Crystal; Symmetry; Theory; Calculated band gap [eV]; measured
YPdAs; P63mc; TPSS; 0.0; -
silicon diselenide; P-3m1; B3PW91; 1.5; SiSe2 (phase not stated): band gap = 2.4 eV